First-principles data

formula & symmetry & system & theory & result \\
\hline
ZrNi2B2 & I4/mmm & - & HSE06 & density of states within about 0.2 eV of the Fermi level 0.381 states/eV per atom \\
cubic ZrSi & Fm-3m & - & PET-OMAD-S (machine-learned potential) & shear modulus (Hill average) 41.15 GPa; Young's modulus (Hill average) 110.5 GPa; energy relative to the Cmcm structure 286.6 meV/atom; Poisson's ratio (Hill average) 0.343; longitudinal speed of sound in a polycrystal 5.751 km/s; transverse speed of sound in a polycrystal 2.809 km/s \\
rhombohedral CoNiGeSi$_{3}$ & R3m & +0.8% uniaxial deformation along [0001] & SevenNet-l3i5 (machine-learned potential) & volume 13.5 Å³ per atom \\
TaAgZn2 & P4mm & - & r2SCAN & formation energy 0.05 eV per atom \\
rhombohedral In$_{6}$GaSb$_{2}$As$_{5}$ & R3m & - & PBEsol & lowest optical phonon at the zone centre (negative if imaginary) 22.60 cm⁻¹; mean lattice thermal conductivity at 300 K 9.709 W/(m K); lattice thermal conductivity across the c axis at 300 K 10.40 W/(m K); mean lattice thermal conductivity at 300 K with a single isotope of each element 9.743 W/(m K) \\
tetragonal MgTl$_{2}$SiSe$_{4}$ & I-42m & - & PBEsol & elastic Debye temperature 163.3 K \\
tetragonal ScAl$_{5}$N$_{6}$ & P-4m2 & (110) plane strained biaxially by +1.6% & PBEsol & energy relative to the unstrained cell 3.808 meV/atom; mean in-plane stress, positive in tension 3.424 GPa \\
α-oxygen (O) & - & at 4.5 GPa & LDA & lowest optical phonon at the zone centre (negative if imaginary) 213.7 cm⁻¹ \\